[LAK] Re3MoS5Se3 [No. 6] (remark: doubtful: it includes the strain energy of another functional's geometry): ΔE_f = -0.38 eV per atom
[HSE03] wurtzite BeTe [P63mc]: calculated bandgap energy = 2.75 eV; vs expt.: BeTe (F-43m): band gap 2.8 eV (indirect)